crystal & system & theory & remark & result \\
\hline
α-cristobalite SiO2(101) with 4.9 single silanols per nm² & Hf atom (in Cl3H2HfO3Zr; bonded to 3 O, and to 2 O of the surface) of the adsorbed product of the step Hf-O-H* + ZrCl4 → Hf-O-ZrCl3* + HCl (earlier: HfCl4 binds at O-H and loses Cl as HCl, then H2O replaces the grafted group's Cl with OH, releasing HCl (three times)), coverage 0.61 per nm² & r2SCAN ΔSCF on r2SCAN+rVV10 geometries & its lab check passed, but had no case like this; its calibration, in a metal, may not carry over; the product may have lower forms; less sure for a transition metal in a compound & Hf 4f7/2 XPS peak position on a binding-energy scale zeroed at the adsorbate-free surface's vacuum level and calibrated with one measured line 23.12 eV \\
am-HfO2 with a surface OH concentration of 6.7 per nm² & surface Hf atom (bonded to 7 O; 2.6 Å below the adsorbate-free surface's top heavy atom) beside intact adsorbed HfCp(NMe2)3, adsorbate coverage of 0.84 per nm² & r2SCAN ΔSCF on r2SCAN+rVV10 geometries & its lab check passed, but had no case like this; one small patch, and a learned potential made the glass; its calibration, in a metal, may not carry over; at best metastable, as a reacted form is lower; a bond of the surface opens; less sure for a transition metal in a compound & Hf 4f7/2 XPS peak position on a binding-energy scale zeroed at the adsorbate-free surface's vacuum level and calibrated with one measured line 21.07 eV \\
Mo(110)-(2×1)-O (θ = 1/2, 3-fold hollow sites) & Hf atom (bonded to 12 C) of intact adsorbed HfCp2Me2, adsorbate coverage of 0.89 per nm² & RPBE ΔSCF on r2SCAN+rVV10 geometries & its lab check passed, but had no case like this; its calibration, in a metal, may not carry over; at best metastable, as a reacted form is lower; less sure for a transition metal in a compound & Hf 4f7/2 binding energy (referenced to the Fermi level, calibrated to one measured line) 15.76 eV \\
dimerized (100) surface of Si0.5Ge0.5 with (2×1) periodicity and one hydrogen atom adsorbed on each dimer atom & Hf atom (in Cl3Hf; bonded to 3 Cl, and to Si of the surface) of the adsorbed product of the step Si-H* + HfCl4 → Si-HfCl3* + HCl, adsorbate coverage of 0.82 per nm² & HSE06 ΔSCF on r2SCAN+rVV10 geometries & its lab check passed, but had no case like this; one random arrangement of the alloy; its calibration, in a metal, may not carry over; the product may have lower forms; less sure, as electrons probably drifted into a level that the hole pulls down; less sure for a transition metal in a compound & Hf 4f7/2 XPS peak position on a binding-energy scale zeroed at the adsorbate-free surface's vacuum level and calibrated with one measured line 21.52 eV \\
bare W(110) surface & Hf atom (bonded to 4 N) of intact adsorbed Hf(NMe2)4, adsorbate coverage of 0.88 per nm² & r2SCAN ΔSCF on r2SCAN+rVV10 geometries & its lab check passed, but had no case like this; its calibration, in a metal, may not carry over; at best metastable, as a reacted form is lower; less sure for a transition metal in a compound & Hf 4f7/2 binding energy (referenced to the Fermi level, calibrated to one measured line) 15.03 eV \\
β-Si3N4(10-10) with 4.5 NH2 and 4.5 NH per nm² & Hf atom (in C6H18HfN3; bonded to 3 N, and to 2 N of the surface) of the adsorbed product of the step N-H* + Hf(NMe2)4 → N-Hf(NMe2)3* + HNMe2, coverage 0.76 per nm² & PBEsol ΔSCF on r2SCAN+rVV10 geometries & its lab check passed, but had no case like this; its calibration, in a metal, may not carry over; the product may have lower forms; less sure for a transition metal in a compound & Hf 4f7/2 XPS peak position on a binding-energy scale zeroed at the adsorbate-free surface's vacuum level and calibrated with one measured line 18.94 eV \\